DFT results

With r²SCAN, we obtain for Ga<sub>4</sub>PtRh in P4/mmm a compression modulus of 134 GPa.
Calculations on Ba<sub>2</sub>Ge<sub>4</sub>Rh<sub>5</sub> in Fmmm with r²SCAN yield a compression modulus of 106 GPa.
Calculations on Ca2Pt2Zn3 in C2/m with r²SCAN yield a compression modulus of 68 GPa.
Calculations on MnZr2TiS6 in R3 with r²SCAN yield a compression modulus of 82 GPa.